DFT results

[optB86b-vdW] a bilayer of PtSSe (Se-Pt-S from the bottom) on H-MoTe2 sliding from AbA BaC to AbA CbA stacking, sites lettered from the bottom, anions in capitals, strained to a common lattice (remark: not checked against measurements; sensitive to the choice of valence shells): interlayer binding energy per unit area in the AbA BaC configuration = 23.47 meV/Å², sliding energy barrier from AbA BaC stacking = 29.35 meV per unit cell, areal energy barrier for lateral sliding out of the AbA BaC stacking order = 2.661 meV/Å², sliding barrier (out of AbA CbA stacking) = 8.24 meV per unit cell, maximum interlayer shear stress for sliding out of AbA BaC stacking = 534 MPa
[LDA on r2SCAN+rVV10 geometries] a free-standing (110) film of 6 cation layers cut from rutile (P42/mnm) TiO2, 2×1 cell, bare, doped with 1 Sr for Ti and 1 O vacancy per 38 Å² cell, dopants in the outermost cation layer (remark: the same calculation in r2SCAN+rVV10 missed its lab check): segregation energy relative to the film centre, negative if favourable = -1.677 eV per Sr
[r2SCAN on HSE06 geometries] zirconium orthosilicate (ZrSiO4) [I41/amd], pair made of interstitial hydrogen and a vacancy on the oxygen sublattice, charge -2, spin 1/2, about C1 symmetry, nucleus: Zr with 1 H at 2.02 Å and 7 O at 2.11 to 2.33 Å, 3.15 Å from the atom with the most spin: Voronoi spin population of the atom = 0.200 electrons
[rev-vdW-DF2] amorphous Si3N4 with 4.3 NH2/nm² and 4.3 NH/nm², band of the bend of NH bonded to two Si (the lower in wavenumber of 2 such; one mode per cell) at the reacting site before the step N-H* + Hf(NMe2)4 → N-Hf(NMe2)3* + HNMe2, 1.2 nm² cell (remark: not checked against measurements; one small patch, and a learned potential made the glass): integrated IR absorption intensity per cell, polarised along the surface normal = 2.3 km/mol
[ωB97M-V//ωB97X-D3(BJ)] the gas-phase ion-pair formation e⁻ + Co(CO)2(NO)(thf) → Co(CO)2(thf)⁺ + NO⁻ + e⁻, thf: tetrahydrofuran (remark: not checked against measurements; spin-contaminated): thermochemical threshold at 0 K = 7.06 eV
[HSE06] diamond-cubic germanium [Fd-3m], substitutional gold impurity, at the measured lattice, charge 0, spin 1/2, about Cs symmetry, nucleus: Ge with 3 Ge at 2.41 to 2.47 Å and 1 Au at 2.48 Å, 3.89 Å from the atom with the most spin (remark: sensitive to the k-mesh): Voronoi spin population of the atom = -0.007 electrons, site-projected net spin of s character (PAW sphere) = -0.002 electrons, integrated p spin density inside the atomic PAW sphere = -0.009 electrons, N_d↑ − N_d↓ in the atom's PAW sphere = 0.003 electrons
[LDA] Ba/W co-doped tetragonal ZrO2 (P42/nmc) with 3.12% Ba and 3.12% W on the cation sites, stress-free, one quasi-random Zr30BaWO64 cell (remark: not checked against measurements): average ion-clamped dielectric constant ε_∞ = 5.59
[r²SCAN] β-gallia [C2/m], pair made of a substitutional titanium impurity at the gallium site and a substitutional silicon impurity at the gallium site, charge +1, at a 4-fold site of Ga and a 6-fold site of Ga, Cs symmetry, local vibrational mode: the 2nd highest of 4, mainly a stretch of O-Si: normalized kinetic energy distribution (KED) weight in the mode for a neighboring O atom 1.65 Å away from the defect's Si = 0.42, proportion of the vibrational mode's kinetic energy localised on the silicon of the defect = 0.37, normalized kinetic energy distribution (KED) weight in the mode for a neighboring O atom 1.66 Å away from the defect's Si = 0.08